Simulation summary

the gas-phase protolysis SiCl(CH3)3 + HCOOH → SiCl(CH3)2(OCHO) + CH4; transition-state theory with Eckart tunneling on PBE0-D3(BJ)//ωB97X-D3(BJ) (remark: the same calculation in ωB97M-V missed its lab check on rates); log10 k at 100 °C (high-pressure limit, k in cm³ molecule⁻¹ s⁻¹) -35.2; log10 k at 200 °C (high-pressure limit, k in cm³ molecule⁻¹ s⁻¹) -31.0; log10 k at 300 °C (high-pressure limit, k in cm³ molecule⁻¹ s⁻¹) -28.2; log10 k at 400 °C (high-pressure limit, k in cm³ molecule⁻¹ s⁻¹) -26.3
the gas-phase oxidative addition Rh(acac)(cod) + SiH2Cl2 → RhH(SiHCl2)(acac)(cod), acac: acetylacetonate, cod: 1,5-cyclooctadiene; transition-state theory with Eckart tunneling on ωB97M-V//ωB97X-D3(BJ) (remark: this method missed its lab check on rates; may be far slower at low pressure); log10 k at 100 °C (high-pressure limit, k in cm³ molecule⁻¹ s⁻¹) -17.0; log10 k at 200 °C (high-pressure limit, k in cm³ molecule⁻¹ s⁻¹) -16.8; log10 k at 300 °C (high-pressure limit, k in cm³ molecule⁻¹ s⁻¹) -16.6; log10 k at 400 °C (high-pressure limit, k in cm³ molecule⁻¹ s⁻¹) -16.5